Calculated properties

W substituting for Ge in pyrite-type GeN2 [Pa-3] (1 in 8) was studied in GGA-PBEsol, where its net spin moment of the cell equals 2 μB and its largest spin moment on one atom equals 0.999 μB.

Within r²SCAN, Se substituting for O (site 1 of 4) in HfVSi2O7 [C2] (1 in 21) is found to have a net spin moment of the cell of 9 μB and a largest spin moment on one atom of 2.401 μB.

B_Se (site 2 of 2) in epsilon-indium monoselenide (1-in-16 replacement) was studied in DFT-LDA, where its net spin moment of the cell equals 0.995 μB and its largest spin moment on one atom equals 0.082 μB.

Within HSE, neutral In_i in NiCr4InSe8 [F-43m] (calculated in a cell of 28 atoms) (remark: doubtful) is found to have a net spin moment of the cell of 24.89 μB and a largest spin moment on one atom of 3.436 μB.

Within GGA-PBEsol, neutral H_i in NaCsSe [P4/nmm] (calculated in a cell of 24 atoms) is found to have a net spin moment of the cell of 1 μB and a largest spin moment on one atom of 0.258 μB.

Ag_Sc in wolframite-type scandium tantalate (1-in-4 replacement) was studied in HLE17, where its net spin moment of the cell equals 2 μB and its largest spin moment on one atom equals 0.628 μB.

Neutral In_Sb (next to 4 In) in ordered In0.75Al0.25As0.5Sb0.5 [Pmm2] (calculated in a cell of 32 atoms) was studied in GGA-PBEsol (remark: doubtful), where its net spin moment of the cell equals 0.435 μB and its largest spin moment on one atom equals 0.043 μB.

Within r²SCAN, Hf_Y in InYSe2 [R-3m] (1-in-7 replacement) (remark: doubtful: the moment doesn't fit the electron count, so bands are partly filled on this k-mesh) is found to have a net spin moment of the cell of 0.850 μB and a largest spin moment on one atom of 0.257 μB.